First-principles data

We ran scalar-relativistic Hartree-Fock on an isolated neutral Cd–Lu atom pair (lowest state identified, spin-unrestricted SCF) (remark: unlike r2SCAN's) and found that its net number of unpaired electrons at 0.7 Å is 5 and its net number of unpaired electrons at 2.2 Å is 3.
We ran scalar-relativistic r2SCAN on an isolated neutral S–Rb atom pair (lowest state identified, spin-unrestricted SCF) and found that its net number of unpaired electrons at 1.8 Å is 1, its net number of unpaired electrons at 2 Å is 1, its net number of unpaired electrons at 2.2 Å is 1 and its net number of unpaired electrons at 2.4 Å is 1.